* wurtzite AlN (P63mc), Sb on N's site, charge +2, spin 1, about Cs symmetry, nucleus: N with 4 Al at 1.87 to 1.90 Å, 3.04 Å from the atom with the most spin: HSE06 a_iso(¹⁴N) 4.68 MHz, ¹⁴N anisotropic hyperfine constant b (A∥ = a + 2b) 1.78 MHz, quadrupolar coupling constant CQ for nitrogen-14 0.43 MHz, η_EFG 0.47, Voronoi spin population of the atom 0.067 electrons, net s-electron spin within the atom's projector augmented-wave sphere 0.004 electrons